DFT results

amorphous ternary oxide containing indium and zinc in a mole ratio of 1 to 2, Zn atom (bonded to 4 O; 3.64 Å from the defect) at an O vacancy holding two H (charge 0; as two H on metals; the missing O was bonded to 2 In and 2 Zn; nearest metals In at 2.1 Å, Zn at 2.2 Å, Zn at 2.4 Å, In at 2.8 Å and Zn at 3.0 Å) by r2SCAN (remark: not checked against measurements; a learned potential made the glass; includes a lasting rearrangement of the glass; with the core hole its sign may differ) => initial-state Zn 1s binding-energy shift (relative to its element's mean in the defect-free film) -0.43 eV, initial-state Zn 1s binding-energy shift (relative to the same atom without the defect) 0.02 eV
hydroxyl-covered (0001) face of alpha-Al$_{2}$O$_{3}$ with 15.3 bridged OH groups/nm², band of the rock of CH2 bonded to C and Zn (one mode per cell) at the reacting site after the step O-SiMe3* + ZnEt2 → O-ZnEt* + SiMe3Et (earlier: SiMe3(NMe2) binds at O-H and loses NMe2 as HNMe2), 1.4 nm² cell by r2SCAN+rVV10 (remark: not checked against measurements; the product may have lower forms) => infrared intensity (per cell, field normal to the surface) 11 km/mol
amorphous 2:2:1 indium-gallium-zinc oxide, O atom (neighbours Ga at 1.81 Å (which has 4 O), Zn at 2.00 Å (5 O), In at 2.15 Å (6 O), In at 2.51 Å (6 O)), defect-free, quenched sample 8, 1 eV broadening, energy scale calibrated to ZnO's measured peak by LAK with a full core hole on r2SCAN geometries (remark: such values missed their lab check; a learned potential made the glass) => onset of the O K-edge absorption (where the cross-section reaches 0.25 Mb) 532.05 eV, centroid of the O K-edge absorption (over 528 to 548 eV) 538.73 eV, peak energy of the O K-edge absorption (1st of 3 peaks) 534.5 eV, peak energy of the O K-edge absorption (2nd of 3 peaks) 538.3 eV, peak energy of the O K-edge absorption (3rd of 3 peaks) 542.1 eV
TS3 structure on the Zr–O cleavage pathway of Zr(OH)$_{2}$F-OZr(OH)$_{3}$ (a molecular model of ZrO$_{2}$) reacting with H$_{3}$PO$_{4}$ in water, 3 further explicit waters, etchant at 1 mol/L, a path on which the metal first binds the new group; at this point: Zr-O breaks by B3LYP-D4/C-PCM => Zr-O distance (bond to the leaving group) 3.250 Å, magnitude of the imaginary frequency 83 cm-1
short-circuited Pt(001)/BaTiO$_{3}$(001)/Pt(001) capacitor with a tetragonal P4mm film, 17 cation planes thick, ending in TiO2, fcc Pt strained to fit the film, abrupt single-domain model, with Nb in place of all the outermost cations at its top interface, polarized toward the top interface by r2SCAN+rVV10 (remark: not checked against measurements; carriers spilled into the film in r2SCAN+rVV10, so barriers and fields reflect a pinned band edge, not the interface in the reference capacitor) => shift of the top interface's electron barrier from the stoichiometric interface's 1.00 eV
reaction CO$_{2}$* → CO* + O* on Ru(10-15) precovered with 8.9 CO per nm², 1.35 nm² cell by harmonic transition-state theory on RPBE//rev-vdW-DF2 (remark: the layer rearranges into a higher form than its reference, and a lower one may exist; the search may have missed a lower arrangement of the layer; the reactant is unbound in this method, so this means little) => log10 of the forward rate constant in s⁻¹ (200 °C) 6.1, log10 of the forward rate constant in s⁻¹ (300 °C) 7.3, log10 of the forward rate constant in s⁻¹ (400 °C) 8.2
a-Si$_{3}$N$_{4}$ with 4.3 NH$_{2}$/nm² and 4.3 NH/nm², etch step (*N)2(*NH)SiF + HF(g) + H2O(g) → (*N)(*NH)SiF2 + *NH + H2O(g) (HF breaking the Si-N back bond (to *N), with H2O as the proton's relay), at the Si that starts bonded to F at 1.61, N at 1.70, N at 1.78 and N at 1.82 Å, whose 1.78 Å bond breaks, 1.16 nm² cell by r2SCAN+rVV10 (remark: not checked against measurements; one patch of a glass that a learned potential made; one site of one small amorphous model; the surface is metastable, as it has a lower form) => co-adsorption energy of both molecules before reaction (negative if bound) -1.66 eV
ceria (CeO$_{2}$) (Fm-3m, cubic), Rh-for-Ce substitution (RhCe) by DD-RSH-CAM (remark: less sure for a partly filled d or f shell; r2SCAN misplaces the host's 4f levels; a charge may not be stable) => transition level above valence band (+6/+5) 1.24 eV, transition level below conduction band (+6/+5) 3.89 eV, transition level above valence band (+5/+4) 1.35 eV, transition level below conduction band (+5/+4) 3.79 eV
amorphous-phase La$_{2}$Si$_{2}$O$_{7}$, one H2 molecule, at one cell's bottleneck, in a ring of 3 La, 1 Si and 4 O atoms, centred 1.73 Å from the nearest atom of the undisturbed glass, closest contact H to O 1.99 Å, at the transition state by r2SCAN+rVV10 (remark: a learned potential made the glass; bonds of the glass change; a lower path may be missing) => Bader charge of the molecule -0.02 e, bond length in the molecule 0.754 Å, largest displacement of an atom of the glass 0.89 Å, strain energy of the glass 0.76 eV
anatase TiO2 (I41/amd), Zn migration by the interstitial mechanism, path: the lowest for long-range travel, charge +2 by HSE06 (remark: not checked against measurements) => migration barrier 0.66 eV, migration volume (positive if pressure raises the barrier) 2.1 Å³, slope of the migration barrier with tensile biaxial strain in the (001) plane 54 meV/%, slope of the migration barrier with tensile strain under uniaxial stress along [100] (minimum over orientations) -60 meV/%, slope of the migration barrier with tensile strain under uniaxial stress along [100] (maximum over orientations) 103 meV/%
gas-phase dissociation Pt(OH)(acac) → Pt(acac) + OH, acac: acetylacetonato by r2SCAN-D4//ωB97X-D3(BJ) (remark: not checked against measurements) => bond dissociation energy at 0 K 3.78 eV
(101)-twinned MnP-type NiSi with Si replaced by Ti at the twin boundary, 0.99 solute atoms per nm² by r2SCAN (remark: a lower structure may exist) => shortest Ti-Ni distance 2.41 Å, shortest Ti-Si distance 2.77 Å, Bader charge of the Ti solute 1.48 e, expansion normal to the boundary, relative to the clean one 0.03 Å